Calculated properties

Formula  Symmetry  System  Functional  Remark  Result
AgNa₄I₅  R3̄m  -  r2SCAN  -  calculated width of the largest electronic gap close to EF 3.271 eV; calculated E_gap (HOMO-LUMO) 3.271 eV
SnGe₈C  R3m  (112̄0) slab, slab thickness = 5.9 Å  HSE06  -  electronic density of states near the Fermi level (within about 0.2 eV) 0.176 states/eV per atom
Al₅Pd₄Co  P4/mmm  (110) slab, slab thickness = 8.5 Å  BLYP  doubtful  vacuum work function 4.15 eV
AlGa₄La₅  P4/mmm  (101) slab, slab thickness = 10.9 Å  PBEsol  -  vacuum work function 3.23 eV
InGa6P7  R3m  neutral Ga vacancy (site 6 of 6), 42-atom cell  SCAN+rVV10  doubtful: the moment doesn't fit the electron count, so bands are partly filled on this k-mesh  calculated width of the largest electronic gap close to EF 0.647 eV; calculated E_gap (HOMO-LUMO) 0.000 eV
TaIr3Al2  P4/mmm  -  optB86b-vdW  -  electronic density of states near the Fermi level (within about 0.4 eV) 0.303 states/eV per atom
KMnF3  -  (100) film, about 9 Å thick, with H for the outermost F  PBEsol  -  maximum site-projected spin moment 4.335 Bohr magnetons
RhPdGa  I4mm  -  r2SCAN  -  average volume per atom 14.1 Å3/atom